First-principles data

formula	symmetry	theory	cell volume per atom [A^3/atom]
ordered KInSi₀.₅Ge₁.₅O₆	P1	DFT-PBEsol	13.2